We ran r²SCAN on r²SCAN+rVV10 geometries on a Si atom (in I3Si; bonded to 3 I, and to O of the surface) of reacted SiI4 (split into I3Si (on O) and I (on Hf)) on amorphous HfO2 bearing 6.7 OH groups per square nanometer (θ = 0.84 nm⁻²) (remark: one small patch, and a learned potential made the glass; other products may be lower) and found that its ground-state q_Bader(Si) is 2.31 e, its QTAIM charge of Si in the presence of the core hole, including the hole's charge is 1.19 e and its Bader electrons gained by the adsorbate upon core-hole creation (overestimates the charge transfer) is 0.30.
When Au on Ge's site in zinc-blende GeSi (F-43m) (ordered model, charge +1, no free-carrier scattering) is calculated with HSE06 (partly with r²SCAN force constants) + T-matrix and Boltzmann transport (remark: the same calculation in r2SCAN missed its lab check on dopants that give free carriers; rough, as its electronic state depends on the k-points; the real, disordered material conducts heat much less well; rough, as an atom is too loosely held to be harmonic; the force constants are rough), the phononic thermal conductivity at room temperature with 1 × 10¹⁷ defects per cubic centimeter is 126 W/mK, the 300 K lattice thermal conductivity at a defect density of 1E18 cm-3 is 105 W/mK, the phonon thermal conductivity at room temperature and a defect density of 1 × 10¹⁹ cm⁻³ is 58.8 W/mK and the lattice thermal conductivity (LTC) with 1 × 10^20 defects/cm^3 at room temperature is 16.9 W/mK.